DFT results

ScTi2Co3 in P4/mmm by PBEsol+DMFT => largest lasting moment of a d shell in the paramagnet 0.420 μB, largest instantaneous moment of a d shell 1.620 μB, mass enhancement of the quasiparticles 1.613
Sc2NiAs in Amm2, (010) surface, 5.5 Å film by PBEsol+DMFT => largest lasting moment of a d shell in the paramagnet 0.123 μB, largest instantaneous moment of a d shell 1.028 μB, mass enhancement of the quasiparticles 1.099
MgTl2MnF6 in Fm-3m, point defect Cl_F, 1 in every 18 substituted by PBEsol+DMFT => largest lasting moment of a d shell in the paramagnet 4.922 μB, largest instantaneous moment of a d shell 4.929 μB
LiLa2FeO6 in R-3, point defect Si_Fe, 1 in every 4 substituted by PBEsol+DMFT (remark: not the ground state) => largest lasting moment of a d shell in the paramagnet 2.782 μB, largest instantaneous moment of a d shell 3.061 μB